DFT results

Crystal, Symmetry, Method, mh* (harmonic average over directions) [m_e]
Zn4S2SeTe, Amm2, MS-PBEl, 0.297